First-principles data

DFT (PBEsol) gives a neutral missing titanium atom (v_Ti) (3-fold site) in orthorhombic Ti4ZnN2 (Cmcm) (42 atoms/cell) a N(E) within ~0.4 eV of EF of 0.511 states/eV per atom.